Calculated properties

At the hybrid DFT (HSE06) level, orthorhombic Pb5Se2Te3 (1 0 0) in Immm (8.9 Å thick layer) (remark: doubtful: the cells may differ in a second way, such as a distortion that only some of them made, so their differences needn't come from the stated change) shows a CBM depth below vacuum of 3.56 eV.
At the DFT (r2SCAN) level, hexagonal AuCaSb (10-10) in P63mc (8.1 Å thick layer) shows a CBM depth below vacuum of 3.78 eV.